DFT results

gaseous PtBr(CO), name: bromo(carbonyl)platinum / ωB97M-V//ωB97X-D3(BJ) (remark: not checked against measurements; unsure, as CCSD(T) disagrees) / VDE (anion): 3.52 eV
gaseous CH2OH, name: hydroxymethyl radical / r2SCAN-D4//ωB97X-D3(BJ) (remark: not checked against measurements; the ion is at best metastable) / VDE (anion): 0.40 eV
gaseous BMe3(OH2), name: aquatrimethylboron / ωB97M-V//ωB97X-D3(BJ) (remark: not checked against measurements; spin-contaminated; the ion is at best metastable) / anion vertical detachment energy (anion consists of loosely bound fragments): 3.42 eV
gaseous ReO2(OH), name: hydroxodioxorhenium / ωB97M-V//ωB97X-D3(BJ) (remark: not checked against measurements; spin-contaminated) / VDE (anion): 2.46 eV
gaseous C2H5, name: ethyl radical / CCSD(T)//ωB97X-D3(BJ) (remark: not checked against measurements; more diffuse functions might bind the anion more; the ion is at best metastable) / VDE (anion): 0.16 eV
gaseous OsS2, name: osmium disulfide / ωB97M-V//ωB97X-D3(BJ) (remark: not checked against measurements; not a one-electron transition, so may not be a spectrum's first strong band) / VDE (anion): 3.32 eV
gaseous Fe(CO)4(SMe2), name: tetracarbonyl(dimethyl sulfide)iron / PBE0-D3(BJ)//ωB97X-D3(BJ) (remark: not checked against measurements) / anion vertical detachment energy (anion consists of loosely bound fragments): 3.07 eV
gaseous nPr, name: propyl radical / ωB97M-V//ωB97X-D3(BJ) (remark: not checked against measurements; the ion is at best metastable) / VDE (anion): 0.28 eV
gaseous RuOI, name: iodooxoruthenium / CCSD(T)//ωB97X-D3(BJ) (remark: not checked against measurements; probably a little low, as the bonds to iodine come out too short) / VDE (anion): 3.10 eV
gaseous Si(CH2tBu)F3, name: trifluoro(neopentyl)silane / r2SCAN-D4//ωB97X-D3(BJ) (remark: not checked against measurements; the ion is at best metastable) / VDE (anion): 1.75 eV
gaseous CHCl2Br, name: bromodichloromethane / ωB97M-V//ωB97X-D3(BJ) (remark: not checked against measurements; spin-contaminated) / anion vertical detachment energy (anion consists of loosely bound fragments): 3.75 eV
gaseous RuCp(CO), name: carbonyl(cyclopentadienyl)ruthenium / B2GP-PLYP-D3(BJ)//ωB97X-D3(BJ) (remark: not checked against measurements; spin-contaminated) / VDE (anion): 1.63 eV
gaseous GaH3(NHMe2), name: (dimethylamine)trihydridogallium / ωB97M-V//ωB97X-D3(BJ) (remark: not checked against measurements; the ion is at best metastable) / anion vertical detachment energy (anion consists of loosely bound fragments): 1.13 eV
gaseous CH2NMe2, name: dimethylaminomethyl radical / r2SCAN-D4//ωB97X-D3(BJ) (remark: not checked against measurements; the ion is at best metastable) / VDE (anion): 0.09 eV
gaseous RhI3, name: rhodium triiodide / r2SCAN-D4//ωB97X-D3(BJ) (remark: not checked against measurements; a ground state's spin is unsure; not a one-electron transition, so may not be a spectrum's first strong band; probably a little low, as the bonds to iodine come out too short) / VDE (anion): 3.72 eV
gaseous BF(OH2), name: aquafluoroboron / CCSD(T)//ωB97X-D3(BJ) (remark: not checked against measurements) / anion vertical detachment energy (anion consists of loosely bound fragments): 1.22 eV
gaseous Rh(CNMe), name: (methyl isocyanide)rhodium / B2GP-PLYP-D3(BJ)//ωB97X-D3(BJ) (remark: not checked against measurements; an electronic state is unsure) / VDE (anion): 1.58 eV
gaseous AlH3(OH2), name: aquatrihydridoaluminium / r2SCAN-D4//ωB97X-D3(BJ) (remark: not checked against measurements; the ion is at best metastable) / anion vertical detachment energy (anion consists of loosely bound fragments): 1.62 eV
gaseous WCpH2, name: (cyclopentadienyl)dihydridotungsten / B2GP-PLYP-D3(BJ)//ωB97X-D3(BJ) (remark: not checked against measurements) / VDE (anion): 1.17 eV
gaseous GeH2MeCl, name: chloro(methyl)germane / ωB97M-V//ωB97X-D3(BJ) (remark: not checked against measurements; the ion is at best metastable) / VDE (anion): 2.12 eV
gaseous RhF2(NH2), name: amidodifluororhodium / PBE0-D3(BJ)//ωB97X-D3(BJ) (remark: not checked against measurements) / VDE (anion): 2.96 eV
gaseous SiEt2Cl2, name: dichlorodiethylsilane / CCSD(T)//ωB97X-D3(BJ) (remark: not checked against measurements; the ion is at best metastable) / VDE (anion): 2.13 eV
gaseous MnO3Cl, name: chlorotrioxomanganese / CCSD(T)//ωB97X-D3(BJ) (remark: not checked against measurements; spin-contaminated) / VDE (anion): 4.13 eV
gaseous B(PH3), name: (phosphine)boron / PBE0-D3(BJ)//ωB97X-D3(BJ) (remark: not checked against measurements) / VDE (anion): 1.08 eV
gaseous Re(OH)2, name: dihydroxorhenium / B2GP-PLYP-D3(BJ)//ωB97X-D3(BJ) (remark: not checked against measurements) / VDE (anion): 1.66 eV
gaseous BH2(OH2), name: aquadihydridoboron / PBE0-D3(BJ)//ωB97X-D3(BJ) (remark: not checked against measurements) / anion vertical detachment energy (anion consists of loosely bound fragments): 2.48 eV
gaseous IrCp(CO)(PH3), name: carbonyl(cyclopentadienyl)(phosphine)iridium / ωB97M-V//ωB97X-D3(BJ) (remark: not checked against measurements; the ion is at best metastable) / VDE (anion): 0.99 eV
gaseous HfMeF, name: fluoro(methyl)hafnium / ωB97M-V//ωB97X-D3(BJ) (remark: not checked against measurements) / VDE (anion): 0.62 eV
gaseous Ge(OH)(dmap), name: (1-dimethylamino-2-propoxo)(hydroxo)germanium / r2SCAN-D4//ωB97X-D3(BJ) (remark: not checked against measurements; the ion is at best metastable) / anion vertical detachment energy (after anion rearrangement): 0.84 eV
gaseous BH2(AsH3), name: (arsine)dihydridoboron / ωB97M-V//ωB97X-D3(BJ) (remark: not checked against measurements) / anion vertical detachment energy (after anion rearrangement): 3.24 eV
gaseous IrF(NH2), name: amidofluoroiridium / CCSD(T)//ωB97X-D3(BJ) (remark: not checked against measurements) / VDE (anion): 2.31 eV
gaseous Fe(CO)3(CNMe), name: tricarbonyl(methyl isocyanide)iron / B2GP-PLYP-D3(BJ)//ωB97X-D3(BJ) (remark: not checked against measurements; spin-contaminated) / VDE (anion): 1.97 eV